formula  symmetry  case  method  remark  result
NH* + * → H* + N* on Al/Ni-terminated NiAl(110), with * a surface site  -  -  rev-vdW-DF2  not checked against measurements  reaction energy (each species adsorbed separately) 0.43 eV
single Ru atom adsorbed on a pseudomorphic Ag bilayer on Mo(110)  -  -  DFT-PBEsol  not checked against measurements; the added element's arrangement is assumed  hopping diffusion barrier in the easiest direction 0.527 eV; barrier for exchange with a surface atom 0.813 eV
amorphous In-Ga-Zn oxide (In:Ga:Zn = 1:3:6)  -  O atom (neighbours Ga at 1.84 Å (which has 4 O), Zn at 2.04 Å (4 O), Zn at 2.06 Å (4 O), In at 2.20 Å (6 O); 3.68 Å from the defect) at an O vacancy (charge +2; the missing O was bonded to 2 In, 1 Ga and 1 Zn; nearest metals In at 2.0 Å, Zn at 2.2 Å, Ga at 2.3 Å, In at 2.7 Å and Zn at 3.3 Å)  r2SCAN with a full core hole  such values missed their lab check; a learned potential made the glass; includes a lasting rearrangement of the glass  shift of the onset of the O K-edge absorption (relative to the same atom without the defect) 0.08 eV; shift of the centroid of the O K-edge absorption (relative to the same atom without the defect) 0.21 eV
substitutional Br at the W site 3.1 Å below the Si-terminated (112) surface of tetragonal WSi2  -  optimized geometry has Br off its nominal site  RPBE on rescaled rev-vdW-DF2 geometries  the same calculation in rev-vdW-DF2 missed its lab check on pure metals; metastable, as a structure with a displaced host atom lies over 1 eV lower; reference state: metastable, as a structure with a displaced host atom lies lower  segregation energy (from the like site 5.1 Å deep, negative if this site is favored) -1.18 eV
gas-phase dissociation Te(SiMe3)⁻ → Te⁻ + SiMe3  -  -  ωB97M-V//ωB97X-D3(BJ)  not checked against measurements  dissociation energy at 0 K 3.19 eV
Mn-doped m-Hf0.5Zr0.5O2 (P21/c), 6.25 cat% Mn, with 3.12% compensating O vacancies  -  unstressed, disorder represented by a single Hf15Zr15Mn2O62 quasirandom cell  DFT (LDA)  -  mean static permittivity (at fixed strain) 18.2; lowest principal static permittivity (at fixed strain) 15.4; middle principal static permittivity (at fixed strain) 18.9; highest principal static permittivity (at fixed strain) 20.2
N_O defect in a-In-Zn-O (In/Zn = 1/1)  -  where the host O had one 1.97 Å bond to Zn and three bonds to In of 2.17, 2.17 and 2.22 Å  DD-PBE0  a learned potential made the glass; not checked against measurements, and a related check on crystals missed; a single hole may be bound too weakly; one site in one model  transition level below conduction band (+1/0) 0.65 eV; transition level below conduction band (0/-1) 0.95 eV; transition level above valence band (+1/0) 1.88 eV; transition level above valence band (0/-1) 1.58 eV
AlMe2Cl on clean W(110)  -  coverage 0.88 per nm², reacted: split into AlC2H6 (on W) and Cl (on W), 1 Al-Cl bond opened  vdW-DF2  the same calculation in r2SCAN+rVV10 missed its lab check; counts from the monomer, though the vapour can be largely dimers; other products may be lower  reactive adsorption energy from the gas (negative if exothermic) -1.29 eV
O vacancy in amorphous In–Ga–Zn–O with a cation ratio In:Ga:Zn of 2:1:1  -  171-atom supercell, sample 1, EF at the CBM, referenced to ½O2  HISS  a learned potential made the glass; not checked against measurements; corrected for the glass's own relaxation  formation energy at the most stable site (charge +2) 3.19 eV
nitrogen substituting for oxygen in amorphous indium gallium zinc oxide (In:Ga:Zn = 1:3:2)  -  O site with Ga–O = 1.85 Å and In–O = 2.09, 2.09 Å before defect formation, EF = E_CBM, chemical potentials from ½N2 and ½O2  DD-PBE0  a learned potential made the glass; not checked against measurements, and a related check on crystals missed; one site in one model  formation energy (charge +1) 5.87 eV; formation energy (charge -1) 3.56 eV
amorphous In-Ga-Zn oxide (In:Ga:Zn = 5:1:6)  -  In atom (bonded to 4 O; 3.86 Å from the defect) at an O vacancy (charge 0; the missing O was bonded to 1 In, 1 Ga and 1 Zn; nearest metals Ga at 1.5 Å, Zn at 1.7 Å, In at 2.4 Å, Zn at 3.2 Å and In at 3.7 Å)  LAK on r2SCAN geometries  such values missed their lab check, which had only other elements; a learned potential made the glass  quadrupole coupling C_Q of ¹¹⁵In 286 MHz
hafnon (HfO4Si)  -  P substituting for Si, spin magnetic moments of 0 and 1 μB in charge states -1 and -2, respectively  DFT (r2SCAN)  it has rearranged away from the named sites; one charge is never the lowest (negative U); one charge would lose its carrier to a band; the host itself traps this carrier about as well; this method missed its lab check  transition level above valence band (-1/-2) 6.20 eV; transition level below conduction band (-1/-2) -0.20 eV
amorphous In-Ga-Zn oxide (In:Ga:Zn = 4:2:3)  -  Zn atom (bonded to 3 O; to 5 O without the defect; 1.96 Å from the defect) at an O vacancy (charge 0; the missing O was bonded to 1 In, 1 Ga and 2 Zn; nearest metals Ga at 1.7 Å, Zn at 1.9 Å, Zn at 2.0 Å, In at 2.9 Å and Ga at 3.2 Å)  DFT (r2SCAN)  not checked against measurements; a learned potential made the glass; with the core hole its sign may differ  initial-state Zn 1s binding-energy shift (relative to its element's mean in the defect-free film) 0.85 eV; initial-state Zn 1s binding-energy shift (relative to the same atom without the defect) 0.57 eV
gaseous GeEt2Cl2  -  name: dichlorodiethylgermane  ωB97M-V without VV10//ωB97X-D3(BJ)  not checked against measurements  mean static electronic polarizability 16.0 Å³
hexagonal NRe2  P63/mmc  r2SCAN-relaxed structure  r2SCAN+SOC  -  ballistic conductance per area (across the (0001) plane) 0.519 ×10¹⁵ S/m²; ballistic conductance per area (across the (10-10) plane) 0.685 ×10¹⁵ S/m²; ballistic conductance per area (across the (11-20) plane) 0.695 ×10¹⁵ S/m²; ballistic conductance per area (across the (10-11) plane) 0.701 ×10¹⁵ S/m²
wurtzite Al0.67Sc0.33N with Ca on 2.08% of the cation sites and O on 2.08% of the anion sites  -  stress-free, one quasi-random Al31Sc16CaN47O cell  DFT (r2SCAN)  the same calculation in r2SCAN+rVV10 missed its lab check  optical permittivity perpendicular to c 4.95; optical permittivity along c 5.17